Simulation summary

We ran DFT-HSE06 on Sc4GaC2Bi [P-6m2] (remark: doubtful: it includes the strain energy of another functional's geometry) and found that its formation enthalpy is -0.75 eV atom⁻¹.
When a Nb substitutional on Ta (NbTa) in Cr1 Mo2 N2 Ta1 [#99] (1-in-4 replacement) is calculated with DFT-PBEsol, the ΔE_sub is 0.03 eV.
We ran PBEsol+DMFT on ScCo4Zn [F-43m] and found that its largest screened d-shell local moment in the paramagnetic phase is 0.559 μB and its maximum instantaneous local moment of a d shell is 1.510 μB.
When a neutral O interstitial in Sc2MnPd9 [P4/mmm] (24-atom cell) is calculated with DFT-r2SCAN, the electronic DOS in a window of about ±0.4 eV centered on the Fermi energy is 0.614 states/eV per atom, the spin polarization near the Fermi level is -4.15 %, the M_tot per cell is 9.536 μB and the largest on-site spin moment is 4.302 μB.
We ran AM05 on the (11-20) Au3 Cu1 Ni2 Sn6 surface [#162] (3.6 Å slab) (remark: doubtful: it includes the strain energy of another functional's geometry) and found that its γ_surf is 0.91 J/m^2.
When Hf1 O4 Sn1 [#30] is calculated with MACE-MPA-0 (machine-learned potential), the volume per atom is 12.4 Å³/atom.
When Mn2 S4 Ti1 [#8] is calculated with DFT-PBEsol, the bulk elastic modulus is 97 GPa.
We ran DFT-r2SCAN on a (100) film of CaPd4In2 (about 8 Å thick (on the ordered crystal's own axes), with Ga for the outermost In) and found that its work function Φ is 4.34 eV.
We ran optB88-vdW on a Ta substitutional on Sc (TaSc) (13-fold site) in Ge2 Sc3 [#148] (1-in-18 replacement) and found that its electronic DOS in a window of about ±0.4 eV centered on the Fermi energy is 0.752 states/eV per atom.
We ran BLYP on the (010) Pt2 Ta1 surface [#71] (9.8 Å slab) and found that its work function Φ is 4.50 eV.
We ran DFT-r2SCAN on a neutral Cu-on-Si antisite (CuSi) in Cu2 Se4 Si1 [#121] (35 atoms per supercell) and found that its average nearest-neighbor outward relaxation at the defect site is 0.030 Å and its largest displacement of a host atom is 0.080 Å.
We ran DFT-r2SCAN on Ge2 O6 Zr1 [#162] and found that its formation enthalpy is -2.44 eV atom⁻¹.
We ran r2SCAN+SOC on a Hf substitutional on Ca (HfCa) (9-fold site) in Ca3 Ga3 Ni2 [#11] (1-in-12 replacement) (remark: doubtful: it includes the strain energy of another functional's geometry) and found that its ΔE_sub is 0.22 eV.
When Au8 Pd1 [#139] is calculated with DFT-HSE06 (remark: doubtful: it includes the strain energy of another functional's geometry), the formation enthalpy is -0.06 eV atom⁻¹.
When a Cs substitutional on Rb (CsRb) (site 1 of 2) in Rb1 Se1 [#157] (1-in-18 replacement) is calculated with SCAN (remark: doubtful: it includes the strain energy of another functional's geometry), the ΔE_sub is 0.01 eV.
We ran DFT (LDA) on Al6 Fe1 Y2 [#225] (remark: doubtful) and found that its magnetization M is 0.00 Bohr magnetons per atom.